Computed values

## CaCl2 (Fm-3m), (111) surface, 7.6 Å film
GGA-PBEsol results
surface energy γ: 0.19 J/m²

## rubidium aluminum oxide (RbAlO2) (Pna2_1, orthorhombic), (100)-oriented surface, slab thickness = 8.5 Å
DFT-LDA results
electron affinity (EA): 0.98 eV

## magnesium tin oxide (MgSn5O6) (Cm, monoclinic)
PBE+D3(BJ) results
formation energy from the elements: -1.49 eV/atom

## HfSnSe4 (P2/m), As substituting for Se (next to 2 Hf and 1 Sn), 1 in 16
PET-OMat-S (machine-learned potential) results
remark: doubtful: it includes the strain energy of another functional's geometry
energy of substitution: 1.68 eV